Simulation summary

PBEsol gives H on P's site in zinc-blende GaP (space group F-43m) (neutral, H relaxed off the site, like an interstitial beside a vacancy) a hydrogen–gallium separation (2 closest Ga atoms neighbouring H or its initial position) of 1.85 angstrom, a spring constant for stretching between hydrogen and each of the 2 closest gallium atoms adjacent to it or to its initial position of 0.6 eV/Å², a H–Ga distance (3rd to 4th nearest Ga among the neighbors of H and of its initial site) of 3.00 angstrom and a k_stretch(H–Ga) for the 3rd–4th closest Ga to H among those adjacent to it or to its initial site of 0.2 eV/Å².